DD-r2SCANH run on Li2TbYTe4 (P2/m) (remark: 4f levels left out) finished: theoretical Eg = 1.3 eV